{"formula": "Ca₆Ag₅Ga", "sg": "#65", "xc": "r2SCAN", "plasma energy [eV]": 4.44, "√⟨v_F²⟩ [×10⁵ m/s]": 5.41, "λ × ρ0 [×10⁻¹⁶ Ω m²]": 14.9, "minimum plasma frequency [eV]": 4.01, "maximum plasma energy ħω_p [eV]": 5.10, "electrical resistivity times electron mean free path (ρ·λ) for transport along the best axis [×10⁻¹⁶ Ω m²]": 12.2}
{"formula": "Pd₅AuBi₂", "sg": "#51", "xc": "r2SCAN", "4d-projected electron count per Pd site in the occupied bands": 9.4, "occupied Pd 4d band centre relative to EF [eV]": -2.59, "5d-projected electron count per Au site in the occupied bands": 9.7, "occupied Au 5d band centre relative to EF [eV]": -4.37, "6s-projected electron count per Bi site in the occupied bands": 1.8, "occupied Bi 6s band centre relative to EF [eV]": -11.05}
{"formula": "KBiSn₂Br₈", "sg": "#10", "xc": "r2SCAN+rVV10", "energy separation between the two highest valence bands [eV]": 0.53}
{"formula": "Ti2Cu2Au", "sg": "P4/mbm", "xc": "r2SCAN", "E_f [eV/atom]": -0.19}
{"formula": "Mn₂FeGaO₆", "sg": "#1", "xc": "r2SCAN+U", "elastic stiffness C24 [GPa]": 10.5, "elastic stiffness C25 [GPa]": -5.5, "elastic stiffness C26 [GPa]": 0.1, "elastic stiffness C34 [GPa]": 27.1, "elastic stiffness C35 [GPa]": 0.6, "elastic stiffness C36 [GPa]": -0.9}
{"formula": "Sr₂SbAs₂", "sg": "#127", "xc": "r2SCAN+rVV10", "shortest Sb–As distance [Å]": 3.01, "shortest Sr–As distance [Å]": 3.05}
{"formula": "CuInAt₄", "sg": "#82", "xc": "r2SCAN+rVV10 shifted to the HSE06 gap", "refractive index extrapolated to infinite wavelength": 2.47, "ε_inf": 6.11, "refractive index at a wavelength of 589 nm": 2.85, "Δn(λ → ∞)": 0.031, "birefringence at 589 nm": 0.045, "photon energy hν at the 1 per micron onset of direct absorption [eV]": 1.66}
{"formula": "Co₃RuS₈", "sg": "#148", "xc": "r2SCAN", "elastic stiffness C15 [GPa]": -16.1}
{"formula": "Rb₂AgInCl₆", "sg": "#148", "xc": "r2SCAN+rVV10", "energy above the ground-state hull [meV/atom]": 0.0, "cohesive energy per atom [eV/atom]": 3.23, "crystal density [g/cm3]": 3.69}
{"formula": "Y₂AgAu₆", "sg": "#12", "xc": "r2SCAN", "lightness in the CIE L*a*b* color space": 77, "a*": -1, "CIE 1976 b* coordinate": 8, "CIELAB chroma": 8}
{"formula": "CsKNbSe₂S", "sg": "#12", "xc": "r2SCAN+rVV10 shifted to the HSE06 gap", "calculated absorption onset energy minus bandgap [eV]": 0.28, "photon energy hν at the 10 per micron onset of direct absorption [eV]": 3.41, "α_dir(589 nm) [per μm]": 2.2, "maximum theoretical PV efficiency for a 0.5-micrometer-thick absorber (direct absorption only) [%]": 15.8}
{"formula": "C₈H₂₀AuF₆N₄P", "sg": "#12", "xc": "r2SCAN+rVV10", "⟨q_Bader⟩(N) [e]": -1.30, "⟨q_Bader⟩(H) [e]": 0.10, "⟨q_Bader⟩(Au) [e]": 0.15, "⟨q_Bader⟩(C) [e]": 0.51, "⟨q_Bader⟩(P) [e]": 4.00, "⟨q_Bader⟩(F) [e]": -0.83}